DFT results

The reaction [C4H9S]* + MoO2Cl2 → Cl* + [C4H9S]MoO2Cl at a full inhibitor layer of butanethiol (bound by BuSH → C4H9S* + ½ H2; 5.4 per nm²) on bare platinum(111) (1.67 nm² cell, gas at 10 Pa) was studied in transition-state theory on rev-vdW-DF2//r²SCAN+rVV10 (remark: not checked against measurements; from a constrained structure, not a true saddle; the top may be a constrained point on the way into the layer; with estimated vibrations), where its E$_{a}$(from adsorbed state, 400 °C) in the Arrhenius rate law equals 2.08 eV, its log10 of the surface reaction rate constant relative to the adsorbed state, k in s⁻¹, T = 400 °C equals -3.4 and its lg of the reactive collision probability at the surface at 400 °C equals -17.1.
Within transition-state theory on rev-vdW-DF2//r²SCAN+rVV10, the reaction AlMe2(OiPr) → C5H12AlO* + H* (by C-H scission; AlMe2(OiPr) = isopropoxodimethylaluminium) at a full inhibitor layer of butanethiol (bound by BuSH → C4H9S* + ½ H2; 6.1 per nm²) on bare copper(111) (1.48 nm² cell, gas at 10 Pa) (remark: not checked against measurements; a surface atom is drawn up, over an unknown barrier; from a constrained structure, not a true saddle; with estimated vibrations) is found to have an E$_{a}$(from adsorbed state, 250 °C) in the Arrhenius rate law of 2.96 eV, a log10 of the surface reaction rate constant relative to the adsorbed state, k in s⁻¹, T = 250 °C of -16.4 and a lg of the reactive collision probability at the surface at 250 °C of -31.8.
Within transition-state theory on rev-vdW-DF2//r²SCAN+rVV10, the reaction O-H* + Hf(NO3)4 → O-Hf(NO3)3* + HNO3 at a full inhibitor layer of bis(dimethylamino)dimethylsilane (bound by SiMe2(NMe2)2 + H* → SiC4H12N* + C2H7N; 2.1 per nm²) on amorphous SiO$_{2}$ with 4.1 OH/nm² (1.45 nm² cell, gas at 10 Pa) (remark: not checked against measurements; from a constrained structure, not a true saddle; one patch of a glass that a learned potential made; the slab has a lower form; with estimated vibrations) is found to have an E$_{a}$(from adsorbed state, 250 °C) in the Arrhenius rate law of 0.99 eV, a log10 of the surface reaction rate constant relative to the adsorbed state, k in s⁻¹, T = 250 °C of 1.9 and a lg of the reactive collision probability at the surface at 250 °C of -12.5.
Within transition-state theory on optB88-vdW//r²SCAN+rVV10, the reaction O-H* + RuCp2 → O-Ru(C5H5)* + CpH (RuCp2 = bis(cyclopentadienyl)ruthenium) on TiN(111), with a full layer of O in the places of the next N, and H on one O in three (0.93 nm² cell, gas at 10 Pa) (remark: r2SCAN+rVV10 missed its lab check on sticking probabilities; the path was followed in a higher electronic state) is found to have an E$_{a}$(from adsorbed state, 250 °C) in the Arrhenius rate law of 2.13 eV, a log10 of the surface reaction rate constant relative to the adsorbed state, k in s⁻¹, T = 250 °C of -7.5, a log10 of the back-reaction rate constant in s⁻¹ at 250 °C of 9.4 and a lg of the reactive collision probability at the surface at 250 °C of -15.5.
Within transition-state theory on r²SCAN+rVV10, the reaction N-H* + Ru(dmpd)2 → N-Ru(dmpd)* + Hdmpd (Ru(dmpd)2 = bis(2,4-dimethylpentadienyl)ruthenium) at a full inhibitor layer of acetic acid (bound by AcOH + NH2* → C2H3O2* + NH3; 4.3 per nm²), less one molecule per cell, on amorphous Si$_{3}$N$_{4}$ with 4.3×10¹⁴ cm⁻² NH$_{2}$ and 4.3×10¹⁴ cm⁻² NH (1.16 nm² cell, gas at 10 Pa) (remark: not checked against measurements; a spectator ligand has slipped on or left its metal; its edge-sharing tetrahedra may be unusually reactive; one patch of a glass that a learned potential made; the slab has a lower form; with estimated vibrations) is found to have an E$_{a}$(from adsorbed state, 250 °C) in the Arrhenius rate law of 2.97 eV, a log₁₀ of the Arrhenius prefactor for the surface reaction starting from the adsorbed state, in s⁻¹, at 250 °C of 12.9, a log10 of the surface reaction rate constant relative to the adsorbed state, k in s⁻¹, T = 250 °C of -15.7, a log10 of the back-reaction rate constant in s⁻¹ at 250 °C of 3.4 and a lg of the reactive collision probability at the surface at 250 °C of -27.2.
Within transition-state theory on rev-vdW-DF2//r²SCAN+rVV10, the reaction HfCl4 → HfCl4* (between the inhibitors) at a full inhibitor layer of (dimethylamino)trimethylsilane (bound by SiMe3(NMe2) → SiC5H14N* + ½ H2; 2.0 per nm²) on bare tungsten(110) (1.48 nm² cell, gas at 10 Pa) (remark: not checked against measurements; from a constrained structure, not a true saddle; the inhibitors move aside, over an unknown barrier; the top may be a constrained point on the way into the layer; with estimated vibrations) is found to have an E$_{a}$(from adsorbed state, 250 °C) in the Arrhenius rate law of 0.50 eV, a log10 of the surface reaction rate constant relative to the adsorbed state, k in s⁻¹, T = 250 °C of 7.4, a log10 of the back-reaction rate constant in s⁻¹ at 250 °C of -1.9 and a lg of the reactive collision probability at the surface at 250 °C of -7.0.
The reaction [C4H9S]* + MoCl5 → Cl* + [C4H9S]MoCl4 at a full inhibitor layer of butanethiol (bound by BuSH + OH* → C4H9S* + H2O; 5.6 per nm²) on OH-covered Cu$_{2}$O(100) (5.6 bridging OH per nm²), a model for native Cu oxide (1.43 nm² cell, gas at 10 Pa) was studied in transition-state theory on rev-vdW-DF2//r²SCAN+rVV10 (remark: not checked against measurements; a higher saddle may lie on the way; a surface atom is drawn up, over an unknown barrier; from a constrained structure, not a true saddle; includes a rearrangement of the surface; the adsorbed precursor is ionized, so this holds only at about one per cell; the top may be a constrained point on the way into the layer; with estimated vibrations), where its E$_{a}$(from adsorbed state, 400 °C) in the Arrhenius rate law equals 2.90 eV and its log10 of the surface reaction rate constant relative to the adsorbed state, k in s⁻¹, T = 400 °C equals -8.9.
The reaction O-H* + HfCl4 → O-HfCl3* + HCl at a full inhibitor layer of (dimethylamino)trimethylsilane (bound by SiMe3(NMe2) + H* → SiC3H9* + C2H7N; 3.0 per nm²), less one molecule per cell, on monoclinic ZrO$_{2}$(-111), hydroxylated (4.5 bridging OH per nm²) (1.33 nm² cell, gas at 10 Pa) was studied in transition-state theory on ωB97M-V//r²SCAN+rVV10 (remark: not checked against measurements; with estimated vibrations), where its E$_{a}$(from adsorbed state, 250 °C) in the Arrhenius rate law equals 0.82 eV, its log10 of the surface reaction rate constant relative to the adsorbed state, k in s⁻¹, T = 250 °C equals 5.2, its log10 of the back-reaction rate constant in s⁻¹ at 250 °C equals 7.8 and its lg of the reactive collision probability at the surface at 250 °C equals 0.0.